[r2SCAN] 2-MnP₄, (010) surface, P-terminated, with P and Mn beneath: filled surface states above valence top = 0.11 eV, empty surface states below conduction bottom = 0.25 eV, tensile surface stress averaged over directions = 1.0 N/m
[r2SCAN] LiN₂P [I4̄2d], (101) surface, terminated by half a layer of N, with Li beneath: filled surface states above valence top = 1.57 eV, empty surface states below conduction bottom = 0.96 eV, tensile surface stress averaged over directions = -1.0 N/m
[r2SCAN] H-type La₂O₇Si₂ [P1̄], (010) surface, O-terminated, with SiO beneath: filled surface states above valence top = 0.37 eV, empty surface states below conduction bottom = 0.53 eV, tensile surface stress averaged over directions = 1.9 N/m
[r2SCAN] BaGaO₇YZn₃ [P6₃mc], (112̄0) surface, terminated by half a layer of Zn₂O₄, with BaYZnGaO₃ beneath: filled surface states above valence top = 0.31 eV, tensile surface stress averaged over directions = 0.2 N/m
[r2SCAN] In₂PbS₄ [Pnma], (100) surface, S-terminated, with In beneath: filled surface states above valence top = 0.26 eV, tensile surface stress averaged over directions = 0.2 N/m
[r2SCAN] Na3ScF6 [P21/c], (001) surface, ending in NaF over F: filled surface states above valence top = 0.25 eV, tensile surface stress averaged over directions = 0.0 N/m
[r2SCAN] AsO₅P [P2₁2₁2₁], (010) surface, O-terminated, with O and As beneath: filled surface states above valence top = 0.62 eV, tensile surface stress averaged over directions = -0.4 N/m
[r2SCAN+U] Cu₃Fe₄GdO₁₂ [Im3̄], (100) surface, terminated by half a layer of O, with half a layer of Fe, half a layer of O and 2 O beneath: filled surface states above valence top = 0.12 eV, empty surface states below conduction bottom = 0.51 eV, tensile surface stress averaged over directions = 3.0 N/m
[r2SCAN] NaGaH3BP2O10 [C2/c], (10-1) surface, ending in half a plane of O over P, HO, O, half a plane of O and O: filled surface states above valence top = 1.62 eV, tensile surface stress averaged over directions = 0.2 N/m
[r2SCAN] monoclinic CaO₅Si₂, (110) surface, O-terminated, with CaSi beneath: filled surface states above valence top = 0.88 eV, empty surface states below conduction bottom = 0.34 eV, tensile surface stress averaged over directions = 3.3 N/m
[r2SCAN] Ba3Si2B6O16 [P-1], (011) surface, ending in O over BO2: filled surface states above valence top = 0.33 eV, empty surface states below conduction bottom = 0.27 eV, tensile surface stress averaged over directions = 0.5 N/m
[r2SCAN] B-type AlP3O9 [P21/c], (010) surface, ending in O over PO3: filled surface states above valence top = 0.88 eV, tensile surface stress averaged over directions = 1.1 N/m